Computed values

Mg5S3Te2 (space group #44) was studied in revTPSS, where its hole mass (harmonic mean over directions) equals 0.590 m_e.
Within r²SCAN, GeSb2Se2Te2 (space group #166) (-2% biaxial strain parallel to (10-10)) is found to have a lattice constant a of 4.197 Å, a lattice constant c of 37.63 Å, a density of 6.462 g/cm³, a mean distance to the nearest neighbour of 2.883 Å, a shortest distance from Se to its first shell of neighbours of 2.792 Å and a longest distance from Se to its first shell of neighbours of 3.141 Å.
HgPb6Se3Te4 (space group #160) was studied in PBEsol, where its energy of formation equals -0.19 eV/atom.
Within HISS+SOC, Cs4TeSe (space group P4/mmm) (remark: doubtful) is found to have a hole mass (harmonic mean over directions) of 2.179 m_e.
intermetallic NbIrCoAl (space group #216) was studied in PBEsol, where its energy of formation equals -0.53 eV/atom.
AgBTe2 (space group #122) was studied in HSE06, where its volume equals 24.1 Å³/atom.
Li2CuVS3Se (space group Cm) was studied in HSEsol, where its volume equals 23.8 Å³/atom.
La8OSe3 (space group #8) was studied in r²SCAN, where its density equals 5.744 g/cm³, its mean distance to the nearest neighbour equals 2.818 Å, its lattice constant a equals 27.39 Å, its lattice constant b equals 4.066 Å, its lattice constant c equals 7.303 Å and its β of the conventional cell equals 104.2 °.